* CaMgGeO4 (Pnma): r²SCAN+U E$_f$ -2.77 eV atom⁻¹
* B2 PdAl (Pm-3m): r2SCAN E$_f$ -0.89 eV atom⁻¹; vs experiment: PdAl (phase not stated): formation enthalpy -180 kJ/mol
* Y$_7$GaCr$_8$Te$_8$O$_{48}$ (P-1): r²SCAN+U E$_f$ -2.32 eV atom⁻¹
* PrIrCl (P-3m1): r²SCAN+D4 E$_f$ -1.59 eV atom⁻¹
* YAgO$_2$ (P6$_3$/mmc): HSE06 E$_f$ -2.37 eV atom⁻¹
* BaAl4O7 (Pnma): r2SCAN E$_f$ -3.29 eV atom⁻¹
* MgP$_2$ (C2/c): r2SCAN E$_f$ -0.45 eV atom⁻¹
* Sc2Pd3Sn (P-3m1): r2SCAN E$_f$ -0.89 eV atom⁻¹
* Au$_8$In$_3$Sn (Cm): r2SCAN E$_f$ -0.12 eV atom⁻¹
* Cu8Zn16Al8TeS31 (Cm): B3LYP E$_f$ -1.04 eV atom⁻¹
* AuO (C2/m): r2SCAN E$_f$ -0.08 eV atom⁻¹
* Ba$_8$Sr$_8$Ga$_{16}$O$_{39}$(O$_2$) (P1), NSP calculation: r2SCAN E$_f$ -2.51 eV atom⁻¹
* CaMgO$_2$ (R-3m): r²SCAN+rVV10 E$_f$ -3.06 eV atom⁻¹
* GdHCl$_2$ (P2$_1$/m): r²SCAN+rVV10 E$_f$ -1.98 eV atom⁻¹
* EuBr$_3$ (Cmcm): r²SCAN+rVV10 E$_f$ -1.85 eV atom⁻¹; vs experiment: formation enthalpy -799 kJ/mol
* Ba$_5$CaIr$_4$O$_{18}$ (P1): r2SCAN E$_f$ -1.88 eV atom⁻¹
* Pt3Sb (I4/mmm): r2SCAN E$_f$ -0.19 eV atom⁻¹
* SrNd$_2$Se$_4$ (I-42d): r²SCAN+rVV10 E$_f$ -2.27 eV atom⁻¹
* Lu$_2$Ni$_2$Al (Immm): r2SCAN E$_f$ -0.58 eV atom⁻¹
* Hf$_2$HgN (Cmcm): r2SCAN E$_f$ -1.04 eV atom⁻¹
* In$_4$GeTe$_4$ (I-4): r²SCAN+rVV10 E$_f$ -0.37 eV atom⁻¹
* CdBi$_2$ (Pnnm): r²SCAN+rVV10 E$_f$ 0.08 eV atom⁻¹
* CuZn$_2$InS$_4$ (I-4): r2SCAN E$_f$ -0.81 eV atom⁻¹
* RbCuSn$_3$ (I4mm): r2SCAN E$_f$ -0.12 eV atom⁻¹